gaseous SnBr2I⁻, singlet, anion of: dibromoiodotin | ωB97X-D3(BJ) | tin–bromine distance (centre to ligand) 2.596 Å | d(Sn–I) 2.788 Å | θ_Br-Sn-Br 97 ° | smallest Br–Sn–I bond angle 96 ° | largest ∠Br–Sn–I 97 °
gaseous SnBrI, name: bromoiodotin | ωB97X-D3(BJ) | d(Sn–Br) 2.493 Å | d(Sn–I) 2.668 Å | ∠Br–Sn–I 98 °